## YNiB2 in Amm2, at 6 GPa
MACE-MPA-0 (machine-learned potential) results
softest optical mode frequency at q = 0 (negative if unstable): 146.3 cm⁻¹

## HfNiSi2 in Pmn2_1, #31
HSE12s results
computed electronic band gap: 0.00 eV